When ZnAs in Imm2 is calculated with r2SCAN, the absorption of a small sphere in water (400 to 700 nm) is 16 μm²/μm³ and the absorption of a small sphere in water (700 to 1350 nm) is 4.5 μm²/μm³.

When PdPt₆Ge in Fmmm is calculated with r2SCAN, the absorption of a small sphere in water (400 to 700 nm) is 14 μm²/μm³ and the absorption of a small sphere in water (700 to 1350 nm) is 2.7 μm²/μm³.

When Hf₂Ir₃Al₉ in Cmcm is calculated with r2SCAN, the absorption of a small sphere in water (400 to 700 nm) is 9.4 μm²/μm³ and the absorption of a small sphere in water (700 to 1350 nm) is 2.6 μm²/μm³.

We ran r2SCAN+rVV10 on SrRu₄Bi₁₂ in Im-3 and found that its absorption of a small sphere in water (400 to 700 nm) is 9.7 μm²/μm³ and its absorption of a small sphere in water (700 to 1350 nm) is 2.6 μm²/μm³.

We ran r2SCAN on Sc4As3Te in Cmmm and found that its absorption of a small sphere in water (400 to 700 nm) is 11 μm²/μm³ and its absorption of a small sphere in water (700 to 1350 nm) is 6.0 μm²/μm³.

We ran r2SCAN on FeRh₇ in Fm-3m and found that its absorption of a small sphere in water (400 to 700 nm) is 7.3 μm²/μm³ and its absorption of a small sphere in water (700 to 1350 nm) is 1.6 μm²/μm³.

We ran r2SCAN on SrAg₄Ga₂ in P4₂/mnm and found that its absorption of a small sphere in water (400 to 700 nm) is 20 μm²/μm³ and its absorption of a small sphere in water (700 to 1350 nm) is 4.7 μm²/μm³.

We ran r2SCAN on Rh₄Sn₃Si in Pm and found that its absorption of a small sphere in water (400 to 700 nm) is 17 μm²/μm³ and its absorption of a small sphere in water (700 to 1350 nm) is 4.8 μm²/μm³.

We ran r2SCAN on MgTiCoPt in F-43m and found that its absorption of a small sphere in water (400 to 700 nm) is 11 μm²/μm³ and its absorption of a small sphere in water (700 to 1350 nm) is 4.1 μm²/μm³.

When Pd₉Zn₂Bi in P4/mmm is calculated with r2SCAN, the absorption of a small sphere in water (400 to 700 nm) is 14 μm²/μm³ and the absorption of a small sphere in water (700 to 1350 nm) is 3.7 μm²/μm³.

We ran r2SCAN on YNb₂Si₂ in I4/mmm and found that its absorption of a small sphere in water (400 to 700 nm) is 12 μm²/μm³ and its absorption of a small sphere in water (700 to 1350 nm) is 4.5 μm²/μm³.

When YbPdGa₂ in Cmcm is calculated with r2SCAN, the absorption of a small sphere in water (400 to 700 nm) is 20 μm²/μm³ and the absorption of a small sphere in water (700 to 1350 nm) is 5.7 μm²/μm³.